Computed values

Task: estimate the DFT (PBEsol) result for C on the N site (C_N) (next to 6 Al) in YSc₂Al₃N₆ (No. 164) (1/24 substitution).
Answer: net μ_spin per cell 0.955 μ_B

Task: estimate the MACE-MPA-0+D3(BJ) (machine-learned potential) result for a neutral Se interstitial in ZrSe2Br2 (C2/m) (30-atom cell, from the pure elements).
Answer: ΔEf 0.54 eV

Q: What does r2SCAN meta-GGA give for BaSrPt (No. 156)?
A: The density of states within about 0.4 eV of the Fermi energy is 0.468 states/eV per atom.

Q: What does r2SCAN meta-GGA give for CoFe (P-6m2)?
A: The density of states within about 0.4 eV of the Fermi energy is 0.979 states/eV per atom, the DOS spin polarization near EF is -73.31 % and the maximum local spin moment is 2.765 μ_B.
Experiment gives CoFe (ordered CsCl type, Pm-3m) an ordered moment of 3.05 μB (for Fe, approximate).

Q: What does DFT (PBEsol) give for Sc₂S₂Se (100) (No. 71) (3.7 Å thick layer)?
A: The theoretical VBM–CBM gap is 1.28 eV.

Q: What does r2SCAN meta-GGA give for Pt₂Ni₃Si₂ (No. 12)?
A: The density of states within about 0.4 eV of the Fermi energy is 0.510 states/eV per atom, the G_VRH is 68.31 GPa, the polycrystalline Young's modulus (Hill) is 186.0 GPa, the Poisson's ratio (Voigt–Reuss–Hill average) is 0.362, the polycrystalline longitudinal elastic wave velocity vl is 5.129 km s⁻¹ and the polycrystalline shear wave velocity is 2.389 km s⁻¹.

Task: estimate the DFT (PBEsol) result for a neutral Fe vacancy (V_Fe) (site 2 of 2) in Fe₃Co₅ (No. 166) (Fe-rich limit, 32-atom supercell).
Answer: ΔEf 1.74 eV

Task: estimate the HISS result for NpPd₂Ge₂ (No. 139).
Answer: density of states within about 0.2 eV of the Fermi energy 0.480 states/eV per atom, DOS spin polarization near EF -17.87 % and maximum local spin moment 3.848 μ_B

Q: What does HSE06 hybrid DFT give for Ti₂GaC (112̄0) (No. 166) (9.1 Å thick layer)?
A: The theoretical VBM–CBM gap is 0.00 eV.

Q: What does r2SCAN+D3(BJ)+SOC give for a nanosheet of RaGa₂Br₆ (No. 146) (1-layer-thick film)?
A: The VBM depth below vacuum is 7.01 eV.

Task: estimate the HSE06 hybrid DFT result for Sb substituting for Te (site 2 of 3) in Mg3Cd2ZnTe6 (P-4m2) (1 in 24).
Answer: theoretical highest occupied to lowest unoccupied eigenvalue gap 0.000 eV

Task: estimate the r2SCAN meta-GGA result for InSbSe₂ (112̄0) (No. 166) (18.7 Å thick layer).
Answer: specific surface energy 0.27 J m-2

Q: What does r2SCAN+D4 give for O on the N site (O_N) (site 2 of 8) in InAl₃N₄ (No. 6) (1/16 substitution)?
A: The theoretical max. energy gap near EF is 1.538 eV and the theoretical highest occupied to lowest unoccupied eigenvalue gap is 0.000 eV.

Task: estimate the HSE06 hybrid DFT result for Y₂Ni₂Si (No. 12).
Answer: density of states within about 0.4 eV of the Fermi energy 0.452 states/eV per atom

Task: estimate the DFT (PBEsol) result for Ir₂Cu₃Al₃ (No. 156) (remark: without LO-TO splitting).
Answer: highest optical phonon frequency at Γ 400 cm^-1

Task: estimate the r2SCAN meta-GGA result for Co₃PdPtNi₃ (No. 69).
Answer: density of states within about 0.4 eV of the Fermi energy 0.880 states/eV per atom, DOS spin polarization near EF -70.01 %, maximum local spin moment 2.095 μ_B and mixing enthalpy with respect to Pmmm Co₃Pt₂Ni₃ and Pmmm Co₃Pd₂Ni₃ -0.806 meV/atom